{"formula": "Bi_5 on bare Ge(100)-p(2×2) featuring buckled surface dimers, no passivation", "case": "minimum-energy configuration found, non-reacted with the surface", "xc": "DFT-PBEsol", "remark": "the same calculation in r2SCAN+rVV10 missed its lab check", "binding energy per atom relative to free atoms (positive = bound) [eV]": 3.10, "energy cost of dividing into two surface-bound clusters with 3 and 2 atoms [eV]": -0.13}
{"formula": "Re6 on S-deficient monolayer MoS2 (freestanding, one S vacancy per 16 top S sites)", "case": "minimum-energy configuration found, non-reacted with the surface", "xc": "HSE06+D3(BJ)//r2SCAN+rVV10", "remark": "the same calculation in r2SCAN+rVV10 missed its lab check", "binding energy per atom relative to free atoms (positive = bound) [eV]": 5.00}
{"formula": "a 6-atom Sn cluster on bare ZrN(100)", "case": "lowest form found, unreacted with the surface", "xc": "DFT-PBEsol", "remark": "the same calculation in r2SCAN+rVV10 missed its lab check; the program warned about an electronic state; the flat form isn't level", "binding energy per atom relative to free atoms (positive = bound) [eV]": 3.60}
{"formula": "a 3-atom Sn cluster on TiN(111), with a full layer of O in the places of the next N", "case": "lowest form found, unreacted with the surface", "xc": "DFT-PBEsol", "remark": "the same calculation in r2SCAN+rVV10 missed its lab check; the program warned about an electronic state; an idealized termination", "binding energy per atom relative to free atoms (positive = bound) [eV]": 2.84}
{"formula": "Re2 cluster adsorbed on monolayer WS2", "case": "minimum-energy configuration found, non-reacted with the surface", "xc": "HSE06+D3(BJ)//r2SCAN+rVV10", "remark": "the same calculation in r2SCAN+rVV10 missed its lab check; rests on an intact structure that is metastable against reacting with the surface", "binding energy per atom relative to free atoms (positive = bound) [eV]": 2.61}